We ran rev-vdW-DF2 on the reaction C6H6* + O* → cyclo[CCHCHCHCHCH]* + OH* on Rh(100) (remark: this method missed its lab check) and found that its E$_{act}$ vs. separately adsorbed reactants is 1.27 eV. When the RuF5* + AlH3* → AlH3F* + RuF4* step on the (110) surface of RuAl with mixed Al/Ru termination is calculated with rev-vdW-DF2 (remark: this method missed its lab check; a lower minimum lies just before the saddle; the top lies below the separated reactants or products), the E$_{act}$ vs. separately adsorbed reactants is -0.15 eV. When the reaction ZrCpCl3* + SiCl3* → ZrCpCl2* + SiCl4* on Si-terminated ZrSi2(021) (axes c < a < b) is calculated with rev-vdW-DF2 (remark: this method missed its lab check; only an estimate, as no saddle converged; further bonds break past the saddle), the E$_{act}$ vs. separately adsorbed reactants is 0.68 eV. When the reaction NH$_{3}$* + O* → NH$_{2}$* + OH* on Al-terminated Ni$_{2}$Al$_{3}$(10$\bar{1}$1) is calculated with RPBE//rev-vdW-DF2, the E$_{act}$ vs. separately adsorbed reactants is 0.37 eV. When the reaction H2* + I* → HI* + H* on Si-terminated HfSi(210) (axes b < c < a) is calculated with optB88-vdW//rev-vdW-DF2 (remark: the same calculation in rev-vdW-DF2 missed its lab check), the E$_{act}$ vs. separately adsorbed reactants is 1.50 eV. We ran rev-vdW-DF2 on the surface reaction MoO$_{2}$Cl$_{2}$(ads) + Si(ads) → MoO$_{2}$Cl(ads) + SiCl(ads) on Mo(321) bearing 5.4 preadsorbed Si per nm² (A = 1.11 nm²) (remark: this method missed its lab check on clean surfaces' barriers; it may split as it lands; the barrier may be too low, as DFT didn't follow the whole path) and found that its E$_{act}$ vs. separately adsorbed reactants is 0.94 eV. We ran rev-vdW-DF2 on the reaction CuCl* + H* → Cu* + HCl* on Al-terminated θ-CuAl2(001) precovered with 19.2 H per nm² (A = 1.46 nm²) (remark: this method missed its lab check on clean surfaces' barriers; the surface itself rearranges; the layer rearranges into a higher form than its reference, and a lower one may exist) and found that its E$_{act}$ vs. separately adsorbed reactants is 2.26 eV and its activation energy of the reverse reaction from the separately adsorbed products is 0.96 eV. We ran RPBE//rev-vdW-DF2 on the Pt(111) surface step *Pt(acac)2 + *O → *Pt(CH$_{3}$C(O)CHC(CH$_{2}$)O)(acac) + *OH (acac: acetylacetonate) (remark: the barrier may be too low, as DFT didn't follow the whole path) and found that its E$_{act}$ vs. separately adsorbed reactants is 0.92 eV.